formula  system  functional  remark  ν̃_harm [cm-1]
(101)-oriented alpha-cristobalite SiO2 with 4.9 Q3 Si-OH surface sites per nm²  band of the bend of OH bonded to Hf and Ti (one mode per cell) at the reacting site after the step Hf-O-H* + TiCl4 → Hf-O-TiCl3* + HCl (earlier: HfCl4 binds at O-H and loses Cl as HCl, then H2O replaces the grafted group's Cl with OH, releasing HCl (three times)), 1.6 nm² supercell  rev-vdW-DF2  such values missed their lab check in r2SCAN+rVV10; the product may have lower forms  744